Simulation summary

(0001)-oriented wurtzite-phase ZnO, surface-hydroxylated to 5.6 bridging OH groups/nm², O atom (bonded to H and C, and to Zn of the surface; accepting an H bond from O, donating an H bond to O) of intact adsorbed acetylacetone (enol), coverage 0.92 per nm² by r2SCAN+rVV10 (remark: the slab has an unscreened polarization field; at best metastable, as a reacted form is lower; a bond of the surface opens) → bond length O-H 1.01 Å, bond length O-C 1.49 Å, bond length O-Zn (to the surface) 2.08 Å, hydrogen-bond length from H to its acceptor (accepted from O) 1.98 Å, hydrogen-bond length from H to its acceptor (donated to O) 1.60 Å, height above the adsorbate-free surface's top heavy atom 0.6 Å
hydroxylated m-HfO2(001) slab with 7.6 bridge-bonded OH per nm² of surface, O atom (in C4H13HfN2O; bonded to H and Hf, and to Hf of the surface) of the adsorbed product of the step O-Hf(NMe2)3* + H2O → O-Hf(NMe2)2(OH)* + HNMe2 (earlier: Hf(NMe2)4 binds at O-H and loses NMe2 as HNMe2), coverage 0.95 per nm² by r2SCAN+rVV10 (remark: the product may have lower forms) → bond length O-H 0.96 Å, bond length O-Hf 2.09 Å, bond length O-Hf (to the surface) 2.21 Å, height above the adsorbate-free surface's top heavy atom 0.9 Å